First-principles data

We ran r²SCAN+U on BaSrCoUO6 (P21) and found that its bulk modulus B is 122 GPa. We ran r²SCAN on monoclinic ordered Cd0.5Zn0.5P2 (Pc) and found that its bulk modulus B is 68 GPa. When Ru9Zn6GeSb8 (Fm-3m) is calculated with r²SCAN+rVV10, the bulk modulus B is 156 GPa. When hexagonal FeCoAs (P-62m) is calculated with r²SCAN, the bulk modulus B is 161 GPa. We ran r²SCAN on orthorhombic RbTa3Mo6Si18N36 (Amm2) and found that its bulk modulus B is 76 GPa. When monoclinic Ac2Si2Se7 (P21/c) is calculated with r²SCAN, the bulk modulus B is 29 GPa. We ran r²SCAN on rhombohedral LiZnVO4 (R3) and found that its bulk modulus B is 74 GPa. We ran r²SCAN on UReB4 (Pmmm) and found that its bulk modulus B is 224 GPa. We ran r²SCAN on tetragonal NbCu4Si2 (P42/mnm) and found that its bulk modulus B is 177 GPa. When orthorhombic Th3ZrNi4 (Pmm2) is calculated with r²SCAN, the bulk modulus B is 95 GPa. When Chevrel-phase MgMo3Se4 (P-1) is calculated with r²SCAN, the bulk modulus B is 53 GPa. We ran r²SCAN on hexagonal ordered Ga0.25Al0.75N (P63mc) and found that its bulk modulus B is 207 GPa. We ran r²SCAN on BiScTeO6 (P-31c) and found that its bulk modulus B is 139 GPa. When tetragonal AuInTe2 (P-4m2) is calculated with r²SCAN, the bulk modulus B is 48 GPa. When FeAl2SiN4 (Pmn21) is calculated with r²SCAN, the bulk modulus B is 209 GPa. We ran r²SCAN on tetragonal TiMoGa6 (I41/amd) and found that its bulk modulus B is 133 GPa. When Cs2AuH2 (I4/mmm) is calculated with r²SCAN+rVV10, the bulk modulus B is 6 GPa. We ran GGA-PBEsol on tetragonal Re5RuAl7 (P4/nmm) and found that its bulk modulus B is 219 GPa. When tetragonal KLi2VTe4 (I-42m) is calculated with r²SCAN+rVV10, the bulk modulus B is 21 GPa. When monoclinic GeNb2Te4 (P2/m) is calculated with r²SCAN+rVV10, the bulk modulus B is 40 GPa. We ran r²SCAN on CaMg3Rh7P6 (R-3m) and found that its bulk modulus B is 157 GPa. We ran r²SCAN+rVV10 on Ba2Al2Se5 (Pbca) and found that its bulk modulus B is 37 GPa. We ran r²SCAN+rVV10 on Mg7Zn2As2Te6 (P-4m2) and found that its bulk modulus B is 43 GPa. We ran r²SCAN on Mn2FeRh4Pb (Pmmn) and found that its bulk modulus B is 182 GPa. We ran r²SCAN on orthorhombic CsTa3Te2S4 (Amm2) and found that its bulk modulus B is 34 GPa. When orthorhombic Mg2CdTeSe2 (Pmn21) is calculated with r²SCAN+rVV10, the bulk modulus B is 47 GPa. We ran r²SCAN on monoclinic V15OsB16 (Pm) and found that its bulk modulus B is 293 GPa. We ran r²SCAN on In3GaS6 (I41/amd) and found that its bulk modulus B is 60 GPa. When delta-Pd2Al3 is calculated with r²SCAN+rVV10, the bulk modulus B is 144 GPa. When rhombohedral AuScO2 (R-3m) is calculated with r²SCAN, the bulk modulus B is 150 GPa. When monoclinic AgBe6Au11O24 (Cm) is calculated with r²SCAN+rVV10, the bulk modulus B is 120 GPa. When monoclinic ordered ZnBe4Se3.5S1.5 (P2) is calculated with r²SCAN+rVV10, the bulk modulus B is 83 GPa.